First-principles data

We ran N12-SX on a nanosheet of Al2 Se5 (C2/m, #12) (1 layer) and found that its computed lowest direct band-gap energy E_dir is 2.591 eV. We ran r2SCAN+rVV10 on ordered W₃Se₀.₅S₁.₅ (Amm2, #38) and found that its volume is 17 Å^3/atom. We ran DFT-HSE06 on Ag1 Cl6 K1 Re1 (P312, #149) and found that its net spin moment is 0.3 Bohr magnetons per atom. When the (100) surface plane of Ge2 Ni2 Zr1 (I4/mmm, #139) (7.6 Å film) is calculated with DFT-PBEsol, the density of electronic states g(E) within roughly 0.2 eV on either side of the Fermi level is 0.966 states/eV per atom. When Zr_La in Fe1 La2 O6 Sn1 (R3̄, #148) (1 in 6) is calculated with r2SCAN+rVV10 (remark: not the ground state), the net magnetic moment of the simulation cell (spin only) is 13 μ_B and the largest local magnetic moment (spin contribution) is 3.968 μ_B. We ran SCAN on ordered GaTe₀.₅Se₀.₂₅S₀.₂₅ (Pm, #6) and found that its effective mass of electrons is 0.22 mₑ. We ran DFT-PBEsol on the (100) surface of Na2AgPO4 (I-42m) (12.1 Å film) and found that its conduction band minimum below the vacuum level is 3.8 eV. When Sr_K in KHS (potassium sulfhydrate) (R3m, #160) (1 in 12) is calculated with DFT-PBEsol, the computed maximum gap around the Fermi energy is 2.952 eV and the computed energy of the lowest unoccupied state relative to the highest occupied state is 0.000 eV.